Simulation summary

With r2SCAN, we obtain for W7Mo2Ge (P4/nmm) a weighted surface energy of the Wulff shape of 2.12 J m-2, an area fraction of the dominant facet family in the Wulff shape of 55 %, a particle flatness (Wulff model) of 2.53, an elongation ratio of the Wulff shape of 1, a sphericity of the equilibrium crystal shape of 0.77 and a formation energy at a particle size of 5 nm of 0.311 eV atom⁻¹.
Calculations on ThTeS (Pnma) with r2SCAN+rVV10 yield a weighted surface energy of the Wulff shape of 0.84 J m-2, an area fraction of the dominant facet family in the Wulff shape of 31 %, a particle flatness (Wulff model) of 1, an elongation ratio of the Wulff shape of 1.13 and a formation energy at a particle size of 5 nm of -1.800 eV atom⁻¹.
Calculations on HfCdB (P-3m1) with r2SCAN yield a weighted surface energy of the Wulff shape of 1.49 J m-2, an area fraction of the dominant facet family in the Wulff shape of 39 %, a particle flatness (Wulff model) of 1.65, an elongation ratio of the Wulff shape of 1, a sphericity of the equilibrium crystal shape of 0.89 and a formation energy at a particle size of 5 nm of -0.363 eV atom⁻¹.
Calculations on TiBH (R-3m) with r2SCAN yield a weighted surface energy of the Wulff shape of 1.85 J m-2, an area fraction of the dominant facet family in the Wulff shape of 47 %, a particle flatness (Wulff model) of 2.23, an elongation ratio of the Wulff shape of 1, a sphericity of the equilibrium crystal shape of 0.81 and a formation energy at a particle size of 5 nm of -0.684 eV atom⁻¹.
With r2SCAN, we obtain for CaTaB4 (P6/mmm) a weighted surface energy of the Wulff shape of 2.09 J m-2, a particle flatness (Wulff model) of 1.35, an elongation ratio of the Wulff shape of 1, a sphericity of the equilibrium crystal shape of 0.93 and a formation energy at a particle size of 5 nm of -0.421 eV atom⁻¹.
With r2SCAN, we obtain for Y3CNF2 (R-3m) a weighted surface energy of the Wulff shape of 0.58 J m-2, an area fraction of the dominant facet family in the Wulff shape of 60 %, a particle flatness (Wulff model) of 3.45, an elongation ratio of the Wulff shape of 1 and a formation energy at a particle size of 5 nm of -2.357 eV atom⁻¹.
With r2SCAN, we obtain for ScSF (P4/nmm) a weighted surface energy of the Wulff shape of 0.50 J m-2, an area fraction of the dominant facet family in the Wulff shape of 57 %, a particle flatness (Wulff model) of 1.35, an elongation ratio of the Wulff shape of 1, a sphericity of the equilibrium crystal shape of 0.89 and a formation energy at a particle size of 5 nm of -2.949 eV atom⁻¹.
Calculations on LaB2C2 (P4/mbm) with r2SCAN yield a weighted surface energy of the Wulff shape of 1.58 J m-2, an area fraction of the dominant facet family in the Wulff shape of 47 %, a particle flatness (Wulff model) of 1.1, an elongation ratio of the Wulff shape of 1, a sphericity of the equilibrium crystal shape of 0.95 and a formation energy at a particle size of 5 nm of -0.380 eV atom⁻¹.
Calculations on SrPuN2 (R-3m) with r2SCAN yield a weighted surface energy of the Wulff shape of 0.77 J m-2, a particle flatness (Wulff model) of 1, an elongation ratio of the Wulff shape of 1.01 and a formation energy at a particle size of 5 nm of -1.210 eV atom⁻¹.
Calculations on ordered In0.5Al0.5F3 (R-3) with r2SCAN yield a weighted surface energy of the Wulff shape of 0.94 J m-2, an area fraction of the dominant facet family in the Wulff shape of 33 %, a particle flatness (Wulff model) of 1, an elongation ratio of the Wulff shape of 1.04, a sphericity of the equilibrium crystal shape of 0.95 and a formation energy at a particle size of 5 nm of -3.244 eV atom⁻¹.
Calculations on cubic double perovskite Ba2ScTaO6 with r2SCAN yield a weighted surface energy of the Wulff shape of 1.33 J m-2, a particle flatness (Wulff model) of 1, an elongation ratio of the Wulff shape of 1 and a formation energy at a particle size of 5 nm of -3.352 eV atom⁻¹.